Within rSCAN, the (110) surface of rock-salt LiCl in Fm-3m (12.6 Å film) is found to have an electron affinity of 1.23 eV.